Computed values

r²SCAN+rVV10 gives the ligand transfer F* + HCl → Cl* + HF, which hands Cl to the added Zn atom (originally bonded to 5 F) on ZnF2(110) with a single ZnF2 unit added (surface unit cell of 1.65 nm²) (remark: the product has a lower form) a length of the new Cl-Zn bond in the product of 2.09 Å.